Calculated properties

| formula | space group | system | method | remark | magnetic moment [μB/atom] |
|---|---|---|---|---|---|
| MnBeZn2O4 | I-42m | with the lattice vectors of MgBeZn2O4 | DFT-r2SCAN | - | 0.62 |
| TiP | P-6m2 | - | DFT-HSE06 | - | 0.45 |
| La2Co4Sb3As | Amm2 | - | r2SCAN+rVV10 | - | 0.39 |
| MnSi4 | Im-3m | on the lattice of MnGe4 | DFT-r2SCAN | - | 0.64 |
| Gd2BiO2 | I4/mmm | (001) in-plane biaxial strain of +2%, no out-of-plane cell relaxation | DFT-HSE06 | - | 2.80 |
| CoPt2 | C2/m | - | SOGGA11 | - | 0.86 |
| RbFeSe2 | C2/c | biaxially strained by +0.8% in the (010) plane | DFT-r2SCAN | - | 0.00 |
| Co3PtN | Pm-3m | biaxially strained by -2% in the (001) plane | vdW-DF-cx | - | 0.97 |
| NiCu3 | Pm-3m | with the lattice vectors of PtCu3 | DFT-r2SCAN | - | 0.00 |
| ScV3O4Br4 | Fmm2 | - | r2SCAN+D3(BJ)-ATM | - | 0.50 |
| SrCr2F6 | P-31m | - | DFT-PBEsol | - | 0.89 |
| BeMn3O6 | R3 | - | DFT-HSE06 | - | 0.10 |
| MgSc3Mn2 | P4/mmm | with the lattice vectors of MgSc3Ru2 | DFT-PBEsol | - | 0.52 |
| ZrCuAl | Imma | - | DFT-r2SCAN | doubtful | 0.34 |
| VRh2Sn | I4/mmm | - | AM05 | - | 0.33 |
| Co4Ir2Ni3 | C2/m | - | DFT (LDA) | - | 0.34 |